Computed values

1. solid Al(C13H25N2)(C4H9)2 (C13H25N2 has SMILES CC(=CC(C)=NC(C)(C)C)[N-]C(C)(C)C, C4H9 has SMILES [CH2-]C(C)C), crystal of discrete molecules packed in P21/c, 4 f.u. in the primitive cell: rev-vdW-DF2 mean r(Al–N) 1.961 angstrom, mean r(Al–C) 2.015 angstrom, closest intermolecular C···H contact 2.61 angstrom, intermolecular d_min(H···H) 2.16 angstrom, intermolecular d_min(C···C) 3.49 angstrom